First-principles data

## Si–N bond cleavage in the silicon nitride cluster model Si(NHSiH3)2(OH)-NHSiH3 by two HF molecules in aqueous solution, 3 further explicit waters, etchant at 1 mol/L, its parts already together, associative path
ωB97M-V/SMD//B3LYP-D4 results
remark: this method missed its lab check; the change with temperature is unreliable; ωB97M-V's Si-N barriers are far below those from measured etch rates
effective activation Gibbs energy at 80 °C (maximum rise above the lowest preceding minimum, reactants included): 50.5 kJ mol⁻¹
lg(k/s⁻¹) per bond from Eyring theory at 80 °C and c(preassociated etchant) = 1 mol/L: 5.4

## the aqueous oxidation of the Ge-Ge bond of Ge(GeH3)3-GeH3 (a cluster model of germanium) by HO2⁻, 3 further explicit waters, etchant at 1 mol/L, multistep oxidation
ωB97M-V/SMD//B3LYP-D4 results
remark: this method missed its lab check; ωB97M-V's barriers for Ge and SiGe are far above those from measured etch rates
gas-phase electronic contribution to the activation free energy at 25 °C: -36.5 kJ mol⁻¹
solvation part of ΔG_act (continuum model, T = 25 °C): 96.4 kJ mol⁻¹
zero-point component ΔE_ZPE of the Gibbs activation energy at 25 °C: 2.3 kJ mol⁻¹
thermal enthalpy contribution to the Gibbs free energy of activation at 25 °C: 3.3 kJ mol⁻¹
entropic component of the activation free energy (−TΔS, 25 °C): 47.1 kJ mol⁻¹

## the reaction AlH(dmap)* → Al(dmap)* + H* on Al/Ni-terminated NiAl(110), dmap: 1-dimethylamino-2-propoxide
r2SCAN+rVV10//rev-vdW-DF2 results
remark: the same calculation in rev-vdW-DF2 missed its lab check
activation energy from the adsorbed reactant: 0.10 eV

## hydroxylated α-Al2O3(0001), with 15.3 bridging OH per nm², surface O atom (bonded to H and Al, and to Al of the adsorbate; donating 2 H bonds to O; 0.2 Å above the adsorbate-free surface's top heavy atom) beside the adsorbed product of the step (O)2AlMe* + H2O → (O)2Al(OH)* + CH4 (earlier: AlMe3 monomer binds at O-H and loses Me as CH4, then the grafted group loses Me as CH4 to another O-H), coverage 0.73 per nm²
r2SCAN on r2SCAN+rVV10 geometries results
remark: the product may have lower forms
ground-state Bader charge of O: -1.55 e
final-state Bader charge of O, including the core-hole charge: -0.93 e